Simulation summary

[r2SCAN meta-GGA] Sc3RhGa2 (space group P4/mmm, No. 123), (110) surface, 7.0 Å film: mean NN distance = 2.801 Å, vertical distance between the film's topmost and bottommost nuclei = 4.930 Å, minimum nearest-neighbour distance = 2.611 Å
[r2SCAN meta-GGA] SrAu2ZnSn (space group I-4m2), (100) surface, 6.6 Å film: mean NN distance = 2.786 Å, vertical distance between the film's topmost and bottommost nuclei = 5.092 Å, minimum nearest-neighbour distance = 2.581 Å
[r2SCAN meta-GGA] Fe2Co3Ni2 (space group C2/m), (100) surface, 3.8 Å film: mean NN distance = 2.349 Å, vertical distance between the film's topmost and bottommost nuclei = 2.842 Å, minimum nearest-neighbour distance = 2.333 Å
[HSE06 hybrid DFT] Ga2Al3As3Sb2 (space group I-4m2, No. 119), (100) surface, 6.2 Å film: mean NN distance = 2.516 Å, vertical distance between the film's topmost and bottommost nuclei = 4.865 Å, minimum nearest-neighbour distance = 2.450 Å
[DFT (PBEsol)] CaMgAuIn, (110) film, about 12 Å thick (on the ordered crystal's own axes), with Al for the outermost In: mean NN distance = 2.751 Å, distance between the outermost atomic planes = 10.87 Å, first-neighbor distance from a substitutional site to the film's host atoms = 2.522 Å
[r2SCAN meta-GGA] RuPt (space group P-6m2, No. 187), (11-20) surface, 8.2 Å film: mean NN distance = 2.581 Å, vertical distance between the film's topmost and bottommost nuclei = 6.774 Å, minimum nearest-neighbour distance = 2.477 Å
[HSE06 hybrid DFT] MgAc2O4 (space group I4/mmm, No. 139), (100) surface, 7.9 Å film: mean NN distance = 2.209 Å, vertical distance between the film's topmost and bottommost nuclei = 6.488 Å, minimum nearest-neighbour distance = 1.968 Å
[HSE06 hybrid DFT] CaBiO2I (space group Cmcm, No. 63), (110) surface, 5.2 Å film: mean NN distance = 2.365 Å, vertical distance between the film's topmost and bottommost nuclei = 3.585 Å, minimum nearest-neighbour distance = 2.149 Å
[r2SCAN meta-GGA] CaLaAuZn (space group F-43m, No. 216), (110) surface, 7.7 Å film: mean NN distance = 3.086 Å, vertical distance between the film's topmost and bottommost nuclei = 5.343 Å, minimum nearest-neighbour distance = 2.936 Å
[HSE06 hybrid DFT] SrPtO3 (space group R-3), (11-20) surface, 11.1 Å film: mean NN distance = 2.054 Å, vertical distance between the film's topmost and bottommost nuclei = 10.35 Å, minimum nearest-neighbour distance = 1.868 Å
[r2SCAN meta-GGA] MoRhCo2 (space group P3m1, No. 156), (11-20) surface, 8.0 Å film: mean NN distance = 2.459 Å, vertical distance between the film's topmost and bottommost nuclei = 6.747 Å, minimum nearest-neighbour distance = 2.347 Å
[r2SCAN meta-GGA] Mg2Si (space group P-62m, No. 189), (10-10) surface, 18.2 Å film: mean NN distance = 2.698 Å, vertical distance between the film's topmost and bottommost nuclei = 16.63 Å, minimum nearest-neighbour distance = 2.571 Å